Calculated properties

With DFT (LDA), we obtain for a (100) thin film of Nb-V compound NbV (thickness ≈ 8 Å) (remark: doubtful) an electron work function of 3.9 eV.
Calculations on the (11-20) facet of palladium nickel silicide (PdNiSi₄) (R-3m) (t_film = 5.9 Å) with DFT (PBEsol) yield an electron work function of 5.0 eV.
With DFT (PBEsol), we obtain for the (001) surface of PtNi2 (Immm) (3.9 Å film) an electron work function of 4.5 eV.
With DFT (r2SCAN), we obtain for the (100) facet of yttrium aluminum silicide (Y₂AlSi₂) (Immm) (t_film = 12.2 Å) an electron work function of 3.6 eV.
With DFT (PBEsol), we obtain for MoPt2-type VNi₂(110) surface (t_film = 10.2 Å) an electron work function of 5.0 eV.
With DFT (PBEsol), we obtain for the (001) surface of B20 RuGe (P213) (4.8 Å film) an electron work function of 4.7 eV.
Calculations on the (100) facet of yttrium nickel germanide (YNi₂Ge₂) (I4/mmm) (t_film = 8.1 Å) with DFT (r2SCAN) yield an electron work function of 4.3 eV.
Calculations on an ultrathin sheet of ReSTe (R3m) (2L) with DFT (PBEsol) (remark: doubtful) yield an electron work function of 4.6 eV.